DFT results

crystal & space group & method & result \\
\hline
α-quartz BeF$_2$ & P3$_1$21 & r2SCAN & maximum Pockels coefficient r$_{max}$ 0.09 pm/V; maximum electro-optic figure of merit n³r 0.22 pm/V; largest n³r divided by the dielectric constant along the field 0.06 pm/V \\
Mg$_3$SeS$_2$ & Cc & r2SCAN & maximum Pockels coefficient r$_{max}$ 0.19 pm/V; maximum electro-optic figure of merit n³r 1.52 pm/V; largest n³r divided by the dielectric constant along the field 0.24 pm/V \\
MgAl$_2$GeN$_4$ & I-42m & r2SCAN & maximum Pockels coefficient r$_{max}$ 0.48 pm/V; maximum electro-optic figure of merit n³r 4.50 pm/V; largest n³r divided by the dielectric constant along the field 0.53 pm/V \\
Be$_2$TeSe & P-4m2 & r2SCAN & maximum Pockels coefficient r$_{max}$ 0.38 pm/V; maximum electro-optic figure of merit n³r 6.06 pm/V; largest n³r divided by the dielectric constant along the field 0.75 pm/V \\
AgAl$_5$S$_8$ & F-43m & r2SCAN & maximum Pockels coefficient r$_{max}$ 0.25 pm/V; maximum electro-optic figure of merit n³r 3.71 pm/V; largest n³r divided by the dielectric constant along the field 0.34 pm/V \\
Na$_3$LiP$_2$O$_7$ & C222$_1$ & r2SCAN & maximum Pockels coefficient r$_{max}$ 0.17 pm/V; maximum electro-optic figure of merit n³r 0.61 pm/V \\
Ti$_3$Pd$_4$Sb$_4$ & I-42m & r2SCAN & maximum Pockels coefficient r$_{max}$ 0.04 pm/V; maximum electro-optic figure of merit n³r 3.62 pm/V; largest n³r divided by the dielectric constant along the field 0.15 pm/V \\
InAl$_3$N$_4$ & Cm & r2SCAN & maximum Pockels coefficient r$_{max}$ 1.72 pm/V; maximum electro-optic figure of merit n³r 19.2 pm/V; largest n³r divided by the dielectric constant along the field 1.97 pm/V \\
MgBeS$_2$ & I-42d & r2SCAN & maximum Pockels coefficient r$_{max}$ 0.33 pm/V; maximum electro-optic figure of merit n³r 3.03 pm/V; largest n³r divided by the dielectric constant along the field 0.42 pm/V \\